Calculated properties

DFT-PBEsol run on zinc-blende MgSe (F-43m) finished: unit-cell parameter a = 5.937 Å
MACE-MPA-0 (machine-learned potential) run on cubic AgPdYMg (F4̄3m) finished: VRH shear modulus G = 9.89 GPa, VRH Young's modulus = 28.31 GPa, elastic stiffness constant C11 = 85.23 GPa, elastic stiffness constant C12 = 59.29 GPa, elastic stiffness constant C44 = 8.25 GPa, VRH Poisson's ratio = 0.431
MACE-MPA-0 (machine-learned potential) run on Mn3Cr5Co (Imm2) finished: VRH shear modulus G = 91.13 GPa, VRH Young's modulus = 218.6 GPa, highest Γ-point phonon frequency of the simulation cell = 246.8 cm⁻¹, VRH Poisson's ratio = 0.199, isotropic aggregate V_P = 5.623 km/s, transverse acoustic velocity v_T in polycrystalline form = 3.446 km/s
SCAN+rVV10 run on scheelite-type strontium molybdate (I4₁/a), copper substitutional on molybdenum (Cu_Mo), 1 in 4 finished: total spin magnetic moment of the cell = 5 μ_B, largest atomic spin magnetic moment = 0.965 μ_B
DFT-HSE06 run on orthorhombic Ni₅Ir₅La₂ (Pmmm), copper substitutional on iridium (Cu_Ir) (next to 4 Ir and 4 Ni), 1 in 10 finished: substitution energy = 0.7 eV
DFT-PBEsol run on tetragonal InIrY₂ (P4/mmm), zinc substitutional on indium (Zn_In), 1 in 8 finished: mean density of states in a window of roughly ±0.4 eV centred on E_F = 0.577 states/eV per atom
DFT-PBEsol run on monoclinic H₂MnPCO₆ (C2/m), platinum substitutional on manganese (Pt_Mn), 1 in 4 finished: total spin magnetic moment of the cell = 17 μ_B, largest atomic spin magnetic moment = 4.343 μ_B
DFT-r2SCAN run on SbBO₃, phosphorus substitutional on antimony (P_Sb) in a sheet, 1 in 6 (remark: doubtful) finished: ionisation energy = 6.1 eV